Calculated properties

* C12H16Cl4N2O6Pt (P-1), at 8 GPa: EV93 electron band mass 1.37 m0